First-principles data

Task: estimate the r2SCAN+rVV10 result for the band of the umbrella of CH3 bonded to Si (3 modes per cell) at the reacting site before the step O-SiMe3* + ZrCl4 → O-ZrCl3* + SiMe3Cl (earlier: SiMe3(NMe2) binds at O-H and loses NMe2 as HNMe2) on α-cristobalite SiO₂(101) with a single-silanol density of 4.9 nm⁻² (cell area 1.6 nm²) (remark: not checked against measurements).
Answer: integrated IR absorption intensity per cell, polarised along the surface normal 19 km/mol